DFT results

crystal of ZnO grown under hydrogen at 10^0 bar, anion share 1 and a temperature of 1300 °C, with lithium doping of 10^18 per cm³ by r2SCAN (remark: hydrogen from H2 or its compound with the anion, whichever gives it the lower chemical potential) => Fermi level position at 300 K 0.172 eV, acceptor depth 0.234 eV, log₁₀ of the solubility C_sol in cm⁻³ 21.21, chemical-potential supersaturation -1.66 eV
c-GaN with 10^15.2 cm⁻³ of Mg incorporated during growth (1180 °C, anion share 1, 10^0 bar hydrogen) and a subsequent anneal at 900 °C by r2SCAN (remark: hydrogen from H2 or its compound with the anion, whichever gives it the lower chemical potential) => Fermi level position at 300 K 0.285 eV